## RbTl2ReF8 (rubidium thallium rhenium fluoride) (P2/m)
DFT-r2SCAN results
hole eff. mass (16° from [101]): 46 mₑ

## ScGe2TaO8 (I-4m2)
DFT-r2SCAN results
effective mass of holes in the a–b plane: 2.4 mₑ
m_h* along c: 6.8 mₑ

## Sr2MnS2F2 (P-4m2)
DFT-r2SCAN results
effective mass of holes in the a–b plane: 2.5 mₑ

## Rb3OF (C2/c)
r²SCAN+rVV10 results
hole eff. mass (2° from c): 16 mₑ
effective mass of holes in the b direction: 18 mₑ